Relaxed structures from a DFT study of O on Si's site at the double Shockley stacking fault (6,2) on (0001) in SiC (P63mc); 4H polytype

They can include metastable forms, forms that only their symmetry keeps from distorting, and reference structures, such as a clean host or a free molecule. Many lattices were held, and may come from another functional. Learned potentials proposed many of the starting structures, and made any amorphous part.

A periodic cell with the fault and a point defect at one site (144 C, 1 O and 143 Si atoms), relaxed in r2SCAN:
288
Lattice="9.2277 -5.3276 0 0 10.6552 0 -1.538 0.8879 30.1994" pbc="T T T"
Si 7.694 -2.669 0.004
Si 3.08 -0.005 0.004
Si 6.156 -0.005 0.004
Si 1.542 2.659 0.004
Si 4.618 2.659 0.004
Si 7.694 2.659 0.004
Si 0.004 5.322 0.004
Si 3.08 5.322 0.004
Si 6.156 5.323 0.004
Si 1.542 7.986 0.004
Si 4.618 7.987 0.004
Si 0.004 10.651 0.004
C 7.69 -2.666 1.89
C 3.076 -0.002 1.891
C 6.152 -0.003 1.89
C 1.538 2.661 1.891
C 4.613 2.661 1.891
C 7.69 2.661 1.89
C 0 5.325 1.891
C 3.076 5.325 1.891
C 6.152 5.325 1.89
C 1.538 7.989 1.89
C 4.614 7.989 1.891
C 0 10.653 1.891
Si 6.151 -1.778 2.523
Si 1.537 0.886 2.524
Si 4.613 0.886 2.523
Si 7.689 0.886 2.524
Si -0.001 3.55 2.524
Si 3.075 3.55 2.524
Si 6.151 3.55 2.523
Si 1.537 6.214 2.523
Si 4.613 6.214 2.523
Si 7.689 6.214 2.524
Si -0.001 8.877 2.523
Si 3.075 8.877 2.523
C 6.146 -1.775 4.416
C 1.532 0.889 4.416
C 4.608 0.889 4.416
C 7.684 0.889 4.417
C -0.006 3.552 4.416
C 3.07 3.553 4.417
C 6.146 3.553 4.416
C 1.532 6.216 4.416
C 4.608 6.216 4.416
C 7.684 6.217 4.417
C -0.006 8.88 4.416
C 3.07 8.88 4.416
Si 7.683 -2.662 5.042
Si 3.07 0.001 5.042
Si 6.145 0.001 5.042
Si 1.532 2.665 5.042
Si 4.607 2.665 5.042
Si 7.683 2.665 5.042
Si -0.007 5.329 5.042
Si 3.069 5.329 5.042
Si 6.145 5.329 5.042
Si 1.531 7.993 5.042
Si 4.607 7.993 5.042
Si -0.006 10.657 5.042
C 7.679 -2.659 6.929
C 3.065 0.004 6.929
C 6.14 0.004 6.929
C 1.527 2.668 6.929
C 4.603 2.667 6.929
C 7.678 2.668 6.929
C -0.012 5.331 6.929
C 3.065 5.331 6.928
C 6.141 5.331 6.928
C 1.527 7.996 6.929
C 4.603 7.996 6.929
C -0.011 10.66 6.928
Si 4.602 -0.883 7.563
Si 7.676 -0.882 7.563
Si -0.012 1.781 7.561
Si 3.064 1.78 7.562
Si 6.14 1.78 7.563
Si 1.526 4.444 7.561
Si 4.602 4.443 7.561
Si 7.678 4.444 7.561
Si -0.012 7.108 7.561
Si 3.064 7.108 7.561
Si 6.14 7.108 7.561
Si 1.527 9.773 7.561
C 1.523 -0.879 9.454
C 4.597 -0.88 9.457
C 7.669 -0.878 9.456
C -0.017 1.784 9.454
C 3.06 1.783 9.455
C 6.135 1.784 9.457
C 1.521 4.447 9.454
C 4.597 4.445 9.453
C 7.675 4.447 9.454
C -0.016 7.112 9.452
C 3.06 7.11 9.454
C 6.135 7.11 9.452
Si 7.671 -2.655 10.078
Si -0.015 0.009 10.08
Si 3.059 0.009 10.084
Si 6.13 0.01 10.088
Si 1.521 2.671 10.08
Si 4.596 2.67 10.084
Si 7.674 2.672 10.08
Si -0.019 5.336 10.078
Si 3.059 5.333 10.08
Si 6.134 5.334 10.077
Si 1.522 8.001 10.077
Si 4.597 7.998 10.08
C 7.666 -2.652 11.963
C -0.018 0.012 11.967
C 3.054 0.012 11.974
C 6.122 0.015 11.981
C 1.517 2.674 11.968
C 4.591 2.673 11.974
C 7.67 2.675 11.967
C -0.023 5.339 11.963
C 3.054 5.334 11.967
C 6.128 5.334 11.961
C 1.518 8.005 11.962
C 4.593 8 11.967
Si 6.128 -1.765 12.597
Si 1.519 0.901 12.601
Si 4.58 0.905 12.619
Si 7.667 0.9 12.597
Si -0.024 3.563 12.588
Si 3.053 3.559 12.601
Si 6.131 3.561 12.596
Si 1.516 6.229 12.585
Si 4.592 6.222 12.593
Si 7.665 6.225 12.584
Si -0.019 8.892 12.594
Si 3.056 8.889 12.596
C 3.055 -1.765 14.483
C 6.126 -1.762 14.483
C 1.512 0.902 14.494
C 4.564 0.915 14.53
C 7.663 0.9 14.483
C -0.025 3.564 14.469
C 3.049 3.564 14.493
C 6.13 3.561 14.483
C 1.513 6.237 14.465
C 4.59 6.222 14.48
C 7.657 6.223 14.464
C -0.019 8.893 14.481
Si 4.588 -0.875 15.118
Si 7.668 -0.878 15.105
Si -0.025 1.792 15.096
Si 6.126 1.789 15.118
Si 1.509 4.45 15.096
Si 4.594 4.448 15.113
Si 7.669 4.451 15.106
Si -0.021 7.116 15.105
Si 3.054 7.112 15.107
Si 6.128 7.112 15.105
Si 1.519 9.777 15.114
Si 3.004 1.815 15.173
C -0.181 1.682 16.918
C 1.526 4.638 16.919
C 4.6 -0.878 17.002
C 7.671 -0.88 16.991
C 6.134 1.779 17.002
C 4.608 4.443 17.001
C 7.672 4.434 16.994
C -0.02 7.119 16.99
C 3.07 7.118 16.994
C 6.125 7.11 16.99
C 1.53 9.767 17.002
C 3.048 1.79 17.136
Si 4.603 -2.658 17.623
Si 7.677 -2.653 17.611
Si 6.141 0.003 17.622
Si 7.677 2.667 17.623
Si -0.017 5.329 17.611
Si 3.074 5.331 17.62
Si 6.148 5.334 17.619
Si 1.528 7.988 17.62
Si -0.006 10.652 17.62
Si 3.062 -0.023 17.656
Si 4.625 2.684 17.656
O 1.81 2.506 17.853
C 1.653 2.596 19.443
C 7.708 -2.675 19.492
C 3.099 -0.036 19.528
C 6.165 -0.01 19.508
C 4.655 2.658 19.528
C 7.708 2.652 19.51
C 0.016 5.314 19.492
C 3.093 5.318 19.506
C 6.169 5.32 19.508
C 1.551 7.977 19.509
C 4.631 7.978 19.51
C 0.015 10.642 19.506
Si 0.045 3.524 20.05
Si 7.708 -4.448 20.127
Si 6.171 -1.787 20.129
Si 1.566 0.841 20.128
Si 4.634 0.874 20.141
Si 7.707 0.873 20.129
Si 3.129 3.548 20.128
Si 6.183 3.547 20.143
Si 1.552 6.201 20.128
Si 4.632 6.205 20.133
Si 0.016 8.866 20.133
Si 3.094 8.851 20.143
C 7.708 -4.451 22.015
C 6.172 -1.79 22.014
C 1.558 0.875 22.013
C 4.632 0.875 22.023
C 7.71 0.874 22.014
C 0.043 3.525 21.967
C 3.095 3.538 22.013
C 6.174 3.541 22.026
C 1.554 6.202 22.015
C 4.631 6.203 22.02
C 0.018 8.868 22.02
C 3.094 8.862 22.026
Si 7.72 -0.908 22.626
Si 0.021 1.763 22.637
Si 3.094 1.763 22.648
Si 1.558 4.425 22.637
Si 0.018 7.091 22.648
Si 6.17 7.091 22.648
Si 4.634 -0.902 22.651
Si 6.172 1.762 22.651
Si 4.634 4.428 22.651
Si 7.709 4.43 22.653
Si 3.092 7.088 22.653
Si 1.556 9.752 22.651
C 4.63 -0.9 24.542
C 7.711 -0.903 24.526
C 0.015 1.767 24.534
C 3.09 1.765 24.54
C 6.168 1.764 24.542
C 1.552 4.427 24.533
C 4.628 4.428 24.543
C 7.705 4.43 24.544
C 0.015 7.093 24.541
C 3.09 7.091 24.544
C 6.166 7.092 24.541
C 1.553 9.757 24.542
Si 7.705 -4.449 25.165
Si 6.17 -1.787 25.162
Si 1.551 0.879 25.165
Si 4.628 0.877 25.167
Si 7.706 0.874 25.162
Si 0.016 3.54 25.162
Si 3.089 3.541 25.165
Si 6.167 3.541 25.167
Si 1.551 6.203 25.165
Si 4.628 6.205 25.168
Si 0.014 8.869 25.168
Si 3.091 8.868 25.167
C 6.164 -1.784 27.05
C 7.7 0.878 27.05
C 1.548 0.88 27.052
C 4.624 0.88 27.053
C 0.011 3.543 27.05
C 3.085 3.544 27.052
C 6.162 3.543 27.053
C 1.548 6.206 27.052
C 4.624 6.207 27.053
C 7.701 6.208 27.052
C 0.01 8.87 27.053
C 3.086 8.871 27.053
Si 7.7 -2.671 27.684
Si 3.085 -0.008 27.685
Si 6.161 -0.008 27.684
Si 1.547 2.656 27.685
Si 4.623 2.656 27.685
Si 7.699 2.655 27.684
Si 0.009 5.319 27.684
Si 3.085 5.32 27.685
Si 6.162 5.32 27.685
Si 1.547 7.983 27.685
Si 4.624 7.984 27.684
Si 0.009 10.647 27.685
C 7.695 -2.669 29.577
C 3.081 -0.005 29.578
C 6.157 -0.005 29.577
C 1.543 2.659 29.578
C 4.619 2.659 29.578
C 7.695 2.658 29.577
C 0.005 5.322 29.577
C 3.081 5.322 29.578
C 6.157 5.322 29.578
C 1.543 7.986 29.578
C 4.619 7.987 29.577
C 0.005 10.65 29.578

A periodic cell with the fault and a point defect at one site (144 C, 1 O and 143 Si atoms), relaxed in r2SCAN:
288
Lattice="9.2277 -5.3276 0 0 10.6552 0 -1.538 0.8879 30.1994" pbc="T T T"
Si 4.614 -2.657 0.006
Si 7.69 -2.657 0.006
Si 0.001 0.007 0.006
Si 3.076 0.007 0.006
Si 6.152 0.007 0.006
Si 1.539 2.67 0.006
Si 4.614 2.67 0.006
Si 7.69 2.671 0.006
Si 0.001 5.335 0.006
Si 3.076 5.334 0.005
Si 6.152 5.334 0.005
Si 1.539 7.998 0.006
C 4.615 -2.662 1.892
C 7.691 -2.662 1.892
C 0.001 0.002 1.893
C 3.077 0.001 1.893
C 6.153 0.001 1.892
C 1.539 2.665 1.892
C 4.615 2.665 1.893
C 7.691 2.665 1.892
C 0.001 5.329 1.892
C 3.077 5.329 1.892
C 6.153 5.329 1.892
C 1.539 7.993 1.892
Si 7.691 -4.439 2.525
Si 3.077 -1.775 2.525
Si 6.153 -1.775 2.525
Si 1.539 0.888 2.526
Si 4.615 0.888 2.525
Si 7.691 0.888 2.525
Si 0.001 3.552 2.525
Si 3.077 3.552 2.525
Si 6.153 3.552 2.525
Si 1.539 6.216 2.525
Si 4.615 6.216 2.525
Si 0.001 8.88 2.525
C 6.152 -1.781 4.418
C 1.539 0.884 4.418
C 4.615 0.883 4.418
C 7.691 0.883 4.418
C 0.001 3.547 4.418
C 3.077 3.547 4.418
C 6.153 3.547 4.418
C 1.539 6.211 4.418
C 4.615 6.211 4.418
C 7.69 6.211 4.418
C 0.001 8.875 4.418
C 3.076 8.875 4.418
Si 7.691 -2.669 5.044
Si 3.077 -0.005 5.044
Si 6.153 -0.005 5.044
Si 1.539 2.659 5.044
Si 4.614 2.658 5.044
Si 7.691 2.658 5.044
Si 0.001 5.322 5.044
Si 3.076 5.322 5.044
Si 6.152 5.322 5.044
Si 1.539 7.986 5.044
Si 4.614 7.986 5.044
Si 0.001 10.65 5.044
C 7.691 -2.674 6.93
C 3.076 -0.011 6.931
C 6.153 -0.01 6.93
C 1.538 2.654 6.93
C 4.614 2.653 6.93
C 7.691 2.653 6.931
C 0.001 5.318 6.931
C 3.076 5.318 6.93
C 6.152 5.317 6.93
C 1.539 7.98 6.931
C 4.614 7.981 6.93
C 0.001 10.644 6.931
Si 4.615 -0.9 7.562
Si 7.691 -0.899 7.563
Si 0.001 1.764 7.563
Si 3.076 1.764 7.563
Si 6.152 1.765 7.563
Si 1.539 4.429 7.564
Si 4.613 4.428 7.563
Si 7.69 4.428 7.562
Si 0.001 7.092 7.565
Si 3.076 7.092 7.564
Si 6.153 7.093 7.563
Si 1.539 9.754 7.564
C 4.615 -0.905 9.454
C 7.692 -0.904 9.455
C 0.001 1.759 9.455
C 3.075 1.758 9.455
C 6.151 1.76 9.456
C 1.538 4.423 9.457
C 4.612 4.423 9.455
C 7.689 4.423 9.454
C 0 7.086 9.459
C 3.077 7.086 9.458
C 6.153 7.088 9.455
C 1.538 9.746 9.458
Si 7.692 -2.68 10.081
Si 3.076 -0.02 10.079
Si 6.154 -0.018 10.078
Si 1.538 2.646 10.082
Si 4.612 2.647 10.081
Si 7.689 2.647 10.082
Si 0.002 5.31 10.086
Si 3.075 5.31 10.086
Si 6.15 5.31 10.078
Si 1.538 7.969 10.089
Si 4.615 7.974 10.082
Si 0 10.636 10.079
C 7.694 -2.684 11.969
C 3.076 -0.025 11.964
C 6.156 -0.022 11.963
C 1.538 2.642 11.969
C 4.611 2.643 11.969
C 7.688 2.643 11.969
C 0.001 5.305 11.975
C 3.075 5.305 11.976
C 6.148 5.305 11.963
C 1.538 7.96 11.982
C 4.616 7.97 11.969
C 0 10.63 11.964
Si 6.155 -1.797 12.595
Si 1.538 0.863 12.59
Si 4.616 0.863 12.586
Si 7.69 0.867 12.597
Si 0.004 3.53 12.603
Si 3.073 3.53 12.603
Si 6.149 3.531 12.595
Si 1.538 6.179 12.62
Si 4.614 6.194 12.597
Si 7.688 6.191 12.586
Si 0 8.855 12.598
Si 3.077 8.855 12.598
C 6.157 -1.799 14.482
C 1.538 0.861 14.47
C 4.623 0.857 14.466
C 7.692 0.866 14.484
C 0.002 3.524 14.495
C 3.076 3.523 14.495
C 6.148 3.529 14.482
C 1.538 6.16 14.532
C 4.613 6.193 14.484
C 7.682 6.184 14.466
C 0.001 8.851 14.485
C 3.076 8.851 14.484
Si 4.617 -0.912 15.106
Si 7.691 -0.908 15.115
Si 0.004 1.747 15.098
Si 3.073 1.746 15.098
Si 6.15 1.754 15.108
Si 4.613 4.419 15.115
Si 7.688 4.416 15.106
Si 0 7.076 15.119
Si 3.077 7.076 15.119
Si 6.154 7.081 15.108
Si 1.538 9.744 15.106
Si 1.539 4.359 15.175
C -0.168 1.667 16.92
C 3.246 1.666 16.92
C 4.62 -0.913 16.991
C 7.689 -0.894 17.003
C 6.164 1.765 16.995
C 4.616 4.434 17.003
C 7.685 4.415 16.992
C 0.004 7.088 17.003
C 3.072 7.088 17.003
C 6.141 7.092 16.995
C 1.538 9.748 16.993
C 1.538 4.411 17.138
Si 7.687 -2.666 17.622
Si 3.071 -0.015 17.612
Si 6.147 -0.006 17.621
Si 4.618 2.662 17.622
Si 7.692 2.652 17.624
Si 6.158 5.322 17.621
Si 1.538 7.982 17.624
Si 4.614 7.98 17.624
Si 0.005 10.641 17.612
Si -0.024 5.328 17.658
Si 3.102 5.329 17.658
O 1.538 2.981 17.856
C 1.538 2.8 19.444
C 4.615 -2.641 19.511
C 7.688 -2.643 19.507
C 0.002 0.023 19.494
C 3.075 0.023 19.494
C 6.149 0.02 19.51
C 4.617 2.684 19.508
C 7.689 2.687 19.511
C 6.156 5.347 19.51
C -0.017 5.368 19.529
C 3.094 5.367 19.53
C 1.538 8.009 19.51
Si 7.694 -4.418 20.129
Si 3.074 -1.752 20.131
Si 6.151 -1.754 20.134
Si 1.538 0.943 20.051
Si 4.611 0.909 20.129
Si 7.677 0.919 20.145
Si -0.025 3.602 20.13
Si 3.102 3.601 20.13
Si 6.154 3.574 20.134
Si 1.539 6.241 20.142
Si 4.628 6.247 20.144
Si 0.003 8.904 20.131
C 7.692 -4.417 22.017
C 6.153 -1.753 22.021
C 3.076 -1.749 22.016
C 1.538 0.94 21.969
C 4.613 0.91 22.017
C 7.686 0.915 22.028
C 0.001 3.578 22.015
C 3.076 3.577 22.015
C 6.152 3.574 22.021
C 1.538 6.24 22.025
C 4.619 6.242 22.027
C 0.001 8.906 22.016
Si 1.538 -0.85 22.627
Si 4.614 -0.865 22.65
Si 0.001 1.802 22.638
Si 3.076 1.802 22.638
Si 1.539 4.464 22.65
Si 7.69 4.463 22.65
Si 6.156 -3.528 22.654
Si 7.688 -0.863 22.653
Si 6.148 1.799 22.654
Si 4.617 4.465 22.652
Si 0 7.13 22.653
Si 3.077 7.13 22.653
C 6.154 -3.533 24.545
C 1.538 -0.86 24.528
C 4.615 -0.869 24.542
C 7.691 -0.869 24.544
C 0.002 1.795 24.535
C 3.074 1.795 24.535
C 6.15 1.795 24.546
C 1.538 4.459 24.542
C 4.613 4.458 24.544
C 7.689 4.459 24.542
C 0 7.124 24.544
C 3.076 7.124 24.544
Si 7.692 -4.421 25.167
Si 3.075 -1.754 25.163
Si 6.152 -1.758 25.169
Si 1.538 0.909 25.164
Si 4.612 0.906 25.166
Si 7.69 0.907 25.169
Si 0.001 3.569 25.167
Si 3.076 3.569 25.167
Si 6.152 3.57 25.169
Si 1.538 6.234 25.168
Si 4.614 6.235 25.168
Si 0.002 8.901 25.163
C 7.691 -4.426 27.054
C 3.074 -1.761 27.051
C 6.152 -1.762 27.055
C 1.538 0.902 27.052
C 4.613 0.902 27.053
C 7.69 0.902 27.055
C 0 3.565 27.053
C 3.076 3.565 27.054
C 6.152 3.566 27.055
C 1.538 6.229 27.054
C 4.614 6.229 27.054
C 0.002 8.895 27.051
Si 4.613 -2.65 27.686
Si 7.69 -2.651 27.687
Si 0.001 0.013 27.686
Si 3.076 0.013 27.686
Si 6.152 0.013 27.687
Si 1.538 2.676 27.686
Si 4.614 2.676 27.687
Si 7.691 2.677 27.686
Si 0 5.34 27.687
Si 3.076 5.34 27.686
Si 6.153 5.341 27.687
Si 1.538 8.005 27.686
C 4.614 -2.656 29.579
C 7.69 -2.656 29.58
C 0.001 0.008 29.579
C 3.076 0.008 29.579
C 6.152 0.008 29.58
C 1.539 2.671 29.579
C 4.615 2.672 29.58
C 7.691 2.672 29.579
C 0.001 5.335 29.579
C 3.076 5.335 29.579
C 6.153 5.336 29.58
C 1.538 7.999 29.579

A periodic cell with the fault and a point defect at one site (144 C, 1 O and 143 Si atoms), relaxed in r2SCAN:
288
Lattice="9.2277 -5.3276 0 0 10.6552 0 -1.538 0.8879 30.1994" pbc="T T T"
Si 4.615 -2.665 0.008
Si 7.691 -2.665 0.008
Si 0.001 -0.001 0.007
Si 3.077 -0.001 0.007
Si 6.153 -0.001 0.007
Si 1.539 2.663 0.007
Si 4.614 2.663 0.007
Si 7.69 2.663 0.007
Si 0.001 5.327 0.008
Si 3.077 5.327 0.007
Si 6.153 5.327 0.007
Si 1.539 7.991 0.007
C 4.614 -2.665 1.894
C 7.69 -2.665 1.894
C 0 -0.001 1.894
C 3.076 -0.001 1.893
C 6.152 -0.001 1.893
C 1.538 2.663 1.893
C 4.614 2.663 1.893
C 7.69 2.663 1.893
C 0 5.327 1.894
C 3.076 5.327 1.893
C 6.152 5.327 1.893
C 1.538 7.991 1.893
Si 7.69 -4.441 2.524
Si 3.076 -1.777 2.524
Si 6.152 -1.777 2.524
Si 1.538 0.887 2.524
Si 4.614 0.887 2.524
Si 7.69 0.887 2.525
Si 0 3.551 2.525
Si 3.076 3.551 2.524
Si 6.152 3.551 2.524
Si 1.538 6.215 2.524
Si 4.614 6.215 2.524
Si 0 8.879 2.524
C 7.69 -4.44 4.417
C 3.076 -1.776 4.417
C 6.152 -1.776 4.417
C 1.538 0.887 4.417
C 4.614 0.887 4.417
C 7.69 0.887 4.417
C 0 3.551 4.417
C 3.076 3.551 4.417
C 6.152 3.551 4.417
C 1.538 6.215 4.417
C 4.614 6.215 4.417
C 0 8.879 4.417
Si 4.614 -2.664 5.04
Si 7.69 -2.665 5.04
Si 0 -0.001 5.04
Si 3.076 -0.001 5.041
Si 6.152 0 5.04
Si 1.538 2.663 5.04
Si 4.614 2.663 5.041
Si 7.69 2.663 5.04
Si 0 5.327 5.04
Si 3.076 5.327 5.041
Si 6.152 5.327 5.04
Si 1.538 7.991 5.04
C 4.613 -2.664 6.926
C 7.689 -2.664 6.926
C -0.001 -0.001 6.927
C 3.075 0 6.927
C 6.151 0 6.926
C 1.538 2.663 6.926
C 4.613 2.664 6.927
C 7.689 2.664 6.926
C 0 5.328 6.926
C 3.076 5.328 6.927
C 6.151 5.327 6.926
C 1.538 7.991 6.926
Si 1.537 -0.888 7.558
Si 4.613 -0.888 7.558
Si 7.689 -0.888 7.556
Si -0.001 1.775 7.557
Si 3.076 1.775 7.558
Si 6.151 1.776 7.558
Si 1.538 4.44 7.556
Si 4.613 4.439 7.558
Si 7.689 4.44 7.558
Si -0.001 7.104 7.557
Si 3.075 7.103 7.558
Si 6.15 7.103 7.557
C 7.689 -0.888 9.446
C -0.001 1.775 9.448
C 1.537 4.44 9.448
C -0.001 7.106 9.448
C 6.149 7.103 9.449
C 1.537 -0.888 9.451
C 4.613 -0.889 9.45
C 3.076 1.775 9.45
C 6.152 1.776 9.45
C 4.613 4.44 9.451
C 7.689 4.44 9.451
C 3.074 7.103 9.451
Si 7.687 -2.665 10.069
Si -0.001 0 10.074
Si 3.076 -0.001 10.075
Si 6.152 -0.001 10.072
Si 1.538 2.664 10.071
Si 4.614 2.664 10.075
Si 7.689 2.665 10.075
Si -0.001 5.33 10.069
Si 3.075 5.328 10.074
Si 6.151 5.328 10.075
Si 1.537 7.992 10.075
Si 4.612 7.991 10.075
C 7.685 -2.665 11.953
C 0 0 11.962
C 3.076 -0.001 11.962
C 6.154 -0.002 11.957
C 1.537 2.664 11.956
C 4.615 2.664 11.962
C 7.689 2.666 11.963
C -0.002 5.332 11.953
C 3.075 5.327 11.962
C 6.151 5.328 11.964
C 1.537 7.991 11.964
C 4.612 7.99 11.963
Si 7.69 -4.438 12.586
Si 6.15 -1.777 12.586
Si 1.539 0.889 12.585
Si 4.618 0.885 12.585
Si 7.689 0.89 12.586
Si -0.006 3.555 12.567
Si 3.076 3.55 12.585
Si 6.152 3.553 12.593
Si 1.536 6.214 12.586
Si 4.613 6.215 12.591
Si 0 8.88 12.591
Si 3.075 8.878 12.593
C -0.014 3.56 14.443
C 7.693 -4.433 14.478
C 6.148 -1.777 14.474
C 1.538 0.892 14.473
C 4.623 0.883 14.467
C 7.689 0.892 14.474
C 3.073 3.549 14.473
C 6.154 3.557 14.483
C 1.534 6.209 14.477
C 4.613 6.213 14.48
C 0.001 8.881 14.48
C 3.073 8.875 14.483
Si 6.151 -3.551 15.104
Si 1.539 -0.884 15.107
Si 4.611 -0.89 15.107
Si 7.68 -0.882 15.096
Si 0.007 1.8 15.069
Si 3.078 1.775 15.098
Si 6.152 1.78 15.107
Si 1.52 4.421 15.069
Si 4.61 4.437 15.107
Si 7.696 4.45 15.108
Si -0.001 7.103 15.104
Si 3.07 7.093 15.108
C 3.247 1.677 16.928
C 6.156 -3.554 16.992
C 1.543 -0.882 16.996
C 4.611 -0.911 16.996
C 7.66 -0.871 16.987
C 6.171 1.79 16.996
C 0.019 1.906 16.955
C 1.435 4.359 16.955
C 4.612 4.432 16.996
C 7.719 4.486 16.995
C 0.005 7.101 16.992
C 3.05 7.055 16.995
O 1.268 2.817 17.393
Si 7.672 -2.626 17.627
Si 3.075 -0.007 17.635
Si 6.135 0.01 17.622
Si 0.052 0.067 17.631
Si 4.619 2.668 17.635
Si 7.708 2.686 17.625
Si 3.044 5.248 17.631
Si -0.041 5.324 17.627
Si 6.155 5.332 17.624
Si 1.535 7.987 17.625
Si 4.603 7.965 17.625
C 7.687 -2.657 19.507
C 0.009 0.013 19.51
C 3.08 -0.009 19.517
C 6.147 0.002 19.509
C 4.623 2.665 19.517
C 7.696 2.67 19.51
C -0.007 5.327 19.507
C 3.069 5.313 19.51
C 6.155 5.328 19.509
C 1.539 7.988 19.509
C 4.611 7.983 19.51
C 1.542 2.661 19.722
Si 7.693 -4.433 20.135
Si 6.147 -1.775 20.136
Si 1.548 0.882 20.144
Si 4.613 0.889 20.141
Si 7.686 0.891 20.136
Si 3.086 3.545 20.144
Si -0.004 3.554 20.14
Si 6.157 3.554 20.14
Si 1.534 6.209 20.135
Si 4.612 6.208 20.134
Si 0.006 8.885 20.134
Si 3.077 8.874 20.14
C 7.692 -4.438 22.021
C 6.15 -1.775 22.023
C 1.542 0.877 22.042
C 4.615 0.888 22.027
C 7.689 0.889 22.022
C -0.009 3.557 22.037
C 3.087 3.553 22.042
C 6.157 3.553 22.026
C 1.538 6.212 22.021
C 4.615 6.212 22.021
C 0.003 8.88 22.022
C 3.077 8.874 22.026
Si 6.153 -3.552 22.653
Si 4.613 -0.889 22.656
Si 7.685 -0.885 22.66
Si 0.003 1.777 22.657
Si 3.077 1.775 22.661
Si 6.152 1.777 22.656
Si 1.539 4.437 22.657
Si 4.621 4.441 22.663
Si 7.694 4.441 22.655
Si 0 7.103 22.653
Si 3.077 7.099 22.655
Si 1.541 9.761 22.663
C 6.153 -3.552 24.546
C 4.614 -0.889 24.549
C 6.153 1.776 24.549
C 7.693 4.44 24.548
C 0.001 7.103 24.547
C 3.077 7.101 24.548
C 7.687 -0.887 24.552
C 0.001 1.775 24.55
C 3.078 1.775 24.553
C 1.539 4.439 24.55
C 4.619 4.441 24.554
C 1.54 9.763 24.554
Si 7.691 -4.44 25.172
Si 6.152 -1.776 25.174
Si 1.539 0.886 25.174
Si 4.615 0.887 25.174
Si 7.69 0.888 25.174
Si 0 3.552 25.172
Si 3.078 3.552 25.174
Si 6.155 3.552 25.174
Si 1.539 6.214 25.172
Si 4.616 6.216 25.174
Si 0.001 8.877 25.174
Si 3.078 8.877 25.174
C 7.69 -4.44 27.059
C 3.078 -1.777 27.06
C 6.153 -1.777 27.06
C 1.539 0.887 27.06
C 4.616 0.887 27.06
C 7.691 0.888 27.06
C 0.001 3.551 27.059
C 3.077 3.551 27.06
C 6.154 3.551 27.06
C 1.539 6.215 27.059
C 4.615 6.215 27.06
C 0.001 8.878 27.06
Si 4.615 -2.665 27.692
Si 7.691 -2.665 27.69
Si 0.001 -0.001 27.69
Si 3.077 -0.001 27.691
Si 6.153 -0.001 27.691
Si 1.539 2.663 27.69
Si 4.615 2.663 27.691
Si 7.691 2.663 27.692
Si 0.001 5.327 27.69
Si 3.077 5.327 27.69
Si 6.153 5.327 27.691
Si 1.539 7.991 27.691
C 4.615 -2.665 29.584
C 7.69 -2.665 29.583
C 0.001 -0.001 29.583
C 3.077 -0.001 29.583
C 6.153 -0.001 29.583
C 1.539 2.663 29.583
C 4.615 2.663 29.583
C 7.69 2.663 29.584
C 0.001 5.327 29.583
C 3.077 5.327 29.583
C 6.153 5.327 29.583
C 1.539 7.991 29.583
